First-principles data

Ra2CuSi2O7 (P-421m); HSE06 hybrid DFT; calculated energy gap 3.86 eV
CoRh6Ir5 (Immm); r2SCAN meta-GGA; calculated energy gap 0.00 eV
C12H16Br2CuN2O3 (P-1); HSE06 hybrid DFT; calculated energy gap 3.50 eV
CaZn6Ga2 (P4/mmm); r2SCAN meta-GGA; calculated energy gap 0.00 eV
Ti2VMo (Fm-3m); r2SCAN meta-GGA; calculated energy gap 0.00 eV
NiTi2O2(PO4)2 (P21/c); HSE06 hybrid DFT; calculated energy gap 4.66 eV
GdMgAu (P-62m); r2SCAN meta-GGA; calculated energy gap 0.00 eV
Rb2ScPuSe4 (P2/m); HSE06 hybrid DFT; calculated energy gap 1.74 eV